MACE-MPA-0 (machine-learned potential) gives orthorhombic HfWCo [Fmmm, no. 69] a shear modulus (Hill average) of 43.82 GPa and a Young's modulus (Hill average) of 121.1 GPa.
PBE0@PBE predicts that the (010) surface of beta-Ga2Se3 [Cc] (5.8 Å film) has an ionization potential of 6.51 eV.
MACE-MPA-0 (machine-learned potential) gives hexagonal CoCu [P-6m2, no. 187] an elastic constant C44 of 46.98 GPa.
PBE gives orthorhombic TiPtSi [Pnma, no. 62] a formation energy of -1.01 eV/atom.
PBE predicts that cubic La₃YAl₄O₁₂ [Im-3m, no. 229] (remark: doubtful: the cell and its end members may not have kept one structure) has an energy of mixing from LaAlO3 and YAlO3 in the Pm-3m structure of 3.205 meV/atom.
PBE predicts that the (100) facet of orthorhombic MgInAl₂Si₂ [Pmn2₁, no. 31] (film thickness 6.0 Å) has a density of states within about 0.2 eV of the Fermi level of 0.244 states/eV per atom.
r²SCAN+D3(BJ) gives rhombohedral KSbO₃ [R-3, no. 148] a computed band gap of 3.54 eV.
rev-vdW-DF2 predicts that a neutral missing iodine atom (site 1 of 2) in trigonal Ge₃Br₂I₄ [P-3m1, no. 164] (simulation box of 36 atoms) has a net spin moment of the cell of 0.997 μB and a largest spin moment on one atom of 0.132 μB.